DFT results

Crystal; System; Method; d(C_ads–W_surf), shortest [angstrom]; d(Mo_ads–W_surf), shortest [angstrom]; Vertical position of the precursor's Mo atom relative to the topmost non-hydrogen atom of the unperturbed layer, positive above [angstrom]; net Bader charge of the adsorbed molecule [e]
bare W(110); "bis(cyclopentadienyl)dihydridomolybdenum adsorbed on a full inhibitor layer of acetylacetone (enol) (bound by Hacac → C5H7O2* + ½ H2; 2.7 per nm²), less one molecule per cell,, 1.48 nm² cell"; r2SCAN+rVV10; 2.17; 2.72; -1.0; -1.54